With transition-state theory on optB88-vdW//r2SCAN+rVV10, we obtain for the reaction O-H* + Ru(chd)(CO)3 → O-Ru(CO)3(chd·H)* (Ru(chd)(CO)3 = tricarbonyl(1,3-cyclohexadiene)ruthenium) on methylated amorphous SiO2 (a model of SiOCH), with 2.8 Si-CH3 and 1.4 OH per nm² (1.45 nm² cell, gas at 10 Pa) (remark: r2SCAN+rVV10 missed its lab check on sticking probabilities; one patch of a glass that a learned potential made; the slab may have a lower form) a Arrhenius activation energy of the reaction from the adsorbed state (250 °C) of 1.17 eV, a log10 of the rate constant of the reaction from the adsorbed state in s⁻¹ (250 °C) of 0.5, a log10 of the reverse rate constant in s⁻¹ (250 °C) of 3.8 and a log10 of the forward rate per site in s⁻¹, ignoring the reverse reaction (250 °C) of -6.6.

Calculations on the reaction RuO4 → RuO3* + O* at a full inhibitor layer of HCOOH (bound by HCOOH → CHO2* + ½ H2; 7.6 per nm²), less one molecule per cell, on bare Ru(0001) (1.57 nm² cell, gas at 10 Pa) with transition-state theory on r2SCAN+rVV10 (remark: not checked against measurements; its electronic state is in doubt; the inhibitors move aside, over an unknown barrier; with estimated vibrations) yield a Arrhenius activation energy of the reaction from the adsorbed state (250 °C) of 0.91 eV, a log10 of the prefactor of the reaction from the adsorbed state in s⁻¹ (250 °C) of 13.2, a log10 of the rate constant of the reaction from the adsorbed state in s⁻¹ (250 °C) of 4.4, a log10 of the reverse rate constant in s⁻¹ (250 °C) of 6.8 and a log10 of the forward rate per site in s⁻¹, ignoring the reverse reaction (250 °C) of 4.0.

With transition-state theory on rev-vdW-DF2//r2SCAN+rVV10, we obtain for the reaction HfCpCl3 → HfCl3* + C5H5* (HfCpCl3 = trichloro(cyclopentadienyl)hafnium) at a full inhibitor layer of acetylacetone (enol) (bound by Hacac → C5H7O2* + ½ H2; 2.7 per nm²) on bare Cu(111) surface (in-plane cell area 1.48 nm², pressure of the gas 10 Pa) (remark: not checked against measurements; from a constrained structure, not a true saddle; the inhibitors move aside, over an unknown barrier; with estimated vibrations) a Arrhenius activation energy of the reaction from the adsorbed state (250 °C) of 0.99 eV, a log10 of the rate constant of the reaction from the adsorbed state in s⁻¹ (250 °C) of 3.6 and a log10 of the forward rate per site in s⁻¹, ignoring the reverse reaction (250 °C) of -5.7.

Calculations on the reaction N-H* + MoCl5 → N-MoCl4* + HCl at a full inhibitor layer of CF3COOH (bound by CF3COOH + NH2* → C2O2F3* + NH3; 3.4 per nm²), less one molecule per cell, on amorphous Si3N4 with 4.3 NH2 and 4.3 NH per nm² (1.16 nm² cell, gas at 10 Pa) with transition-state theory on optB88-vdW//r2SCAN+rVV10 (remark: not checked against measurements; its edge-sharing tetrahedra may be unusually reactive; one patch of a glass that a learned potential made; the slab has a lower form; with estimated vibrations) yield a Arrhenius activation energy of the reaction from the adsorbed state (400 °C) of 1.28 eV, a log10 of the rate constant of the reaction from the adsorbed state in s⁻¹ (400 °C) of 3.6, a log10 of the reverse rate constant in s⁻¹ (400 °C) of 12.2 and a log10 of the reaction probability per collision (400 °C) of -5.5.